Calculated properties

According to r2SCAN, a (100) slab of tetragonal CdZn2Te3 (#119) (8.8 Å film) has an ionization energy of 5.44 eV. According to PBE, a nanosheet of trigonal WSSe (#164) (4 layers) has an ionization energy of 4.44 eV. At the PBE level, a (11-20) slab of rhombohedral Cs2O (#166) (10.7 Å film) shows an ionization energy of 2.11 eV. At the PBE level, a (10-10) slab of wurtzite CdS (3.6 Å film) shows an ionization energy of 5.68 eV. Experimentally, CdS (P63mc) has an ionisation energy of 7.21 eV. According to revPBE, the (100) surface of rutile GeO2 (P42/mnm) (15.6 Å film) has an ionization energy of 8.11 eV. According to PBE, a (010) slab of monoclinic BaSeS (#9) (9.9 Å film) has an ionization energy of 4.37 eV. At the r2SCAN+rVV10 level, a (110) surface slab of PbSe (about 13 Å thick, with Ge for the outermost Pb) shows an ionization energy of 5.49 eV. According to PBEsol, the (110) surface of SnSSe (Imma) (8.0 Å film) has an ionization energy of 5.81 eV. At the PBE level, a (10-10) slab of trigonal Cs2ZrF6 (#164) (21.4 Å film) shows an ionization energy of 7.33 eV. At the PBE level, the (11-20) surface of SnGe2 (P3m1) (8.5 Å film, hydrogen-capped) shows an ionization energy of 4.45 eV. At the PBEsol level, a (010) slab of monoclinic Ga4PAs3 (#8) (8.0 Å film) shows an ionization energy of 5.09 eV. According to HSE06@PBE, a nanosheet of monoclinic WMoS4 (#6) (1 layer) has an ionization energy of 5.97 eV. At the HSEsol level, a (11-20) slab of trigonal Hg2SSe (#156) (6.4 Å film) shows an ionization energy of 6.25 eV. According to HSE06@PBE, a nanosheet of monoclinic W3MoS6Se2 (#8) (1 layer) (remark: doubtful) has an ionization energy of 5.57 eV. According to r2SCAN, a (001) slab of cubic InAs (#205) (7.4 Å film) (remark: doubtful: the cells may differ in a second way, such as a distortion that only some of them made, so their differences needn't come from the stated change) has an ionization energy of 5.37 eV. When InAs (F-43m) is measured, the ionisation energy is 5.3 eV (photoemission threshold). According to HSE06@PBE, the (11-20) surface of InGaAlN3 (P3m1) (6.6 Å film) has an ionization energy of 6.28 eV. According to PBEsol, a Sn-for-Cr substitution (Sn_Cr) in a sheet of CrOCl (1 in 8) (remark: doubtful) has an ionization energy of 5.64 eV. At the PBE level, a (11-20) slab of rhombohedral AgHf2N3 (#166) (9.8 Å film) shows an ionization energy of 4.41 eV. At the PBEsol level, a (110) slab of B3 ZnO (8.1 Å film) shows an ionization energy of 5.99 eV. In experiments on ZnO (P63mc), the ionisation energy is 7.3 eV (n-type, depends on adsorbed gases). According to PBE, the (11-20) surface of Zn2SSe (R3m) (7.8 Å film) has an ionization energy of 5.84 eV. At the HSE06@PBE level, the (010) surface of Mg2ZnO3 (C2/m) (9.1 Å film) shows an ionization energy of 6.53 eV. At the PBEsol level, a (11-20) film of Hg2Zn3S5 (about 8 Å thick (on the ordered crystal's own axes), with Se for the outermost S) shows an ionization energy of 5.78 eV. At the LDA+U level, the (001) surface of TiGeO4 (I41/a) (5.1 Å film) shows an ionization energy of 7.79 eV. At the optB88-vdW level, a (100) slab of orthorhombic BaZnOS (#63) (7.8 Å film) shows an ionization energy of 4.29 eV.